Computed values

Within r2SCAN, Co₂GaRuSc₄ (R3̄m) is found to have an electrons per atom (filled shells, Sc 3d) of 1.9, a band centre from the Fermi level (filled shells, Sc 3d) of -1.79 eV, an electrons per atom (filled shells, Co 3d) of 7.8, a band centre from the Fermi level (filled shells, Co 3d) of -1.85 eV, an electrons per atom (filled shells, Ru 4d) of 7.6 and a band centre from the Fermi level (filled shells, Ru 4d) of -1.98 eV.
Within r2SCAN, NbP₂S₈ (P4̄n2) is found to have an electron density of states mass of 3.3 m_e, an effective density of conduction states at 300 K of 1.5e+20 per cm³, a distance to the next conduction band of 0.07 eV, a hole mass of 4.2 m_e, a hole density of states mass of 6.4 m_e and an effective density of valence states at 300 K of 4e+20 per cm³.
Within r2SCAN, ScNi2Ge (P63/mmc) is found to have a colour CIELAB (L*) of 71, a colour CIELAB (a*) of 0.00, a colour CIELAB (b*) of 2 and a colour CIELAB (C*) of 2.
Within r²SCAN+rVV10, C₁₁H₁₁I₂N₅O₄ (C2/c) is found to have an electrons per atom (filled shells, C 2p) of 2.3, a band centre from the valence band top (filled shells, C 2p) of -5.61 eV, an electrons per atom (filled shells, H 1s) of 0.6, a band centre from the valence band top (filled shells, H 1s) of -5.44 eV, an electrons per atom (filled shells, O 2p) of 4.6 and a band centre from the valence band top (filled shells, O 2p) of -3.40 eV.